Task: estimate the r2SCAN+rVV10 result for amorphous Hf54Ti35Ta11 oxide (remark: a learned potential made the glass).
Answer: mass per unit volume 7.571 g/cc, Young's modulus 135 GPa, mean coordination of the cations 6.12, average bond length 2.042 angstrom and energy of formation -3.49 eV per atom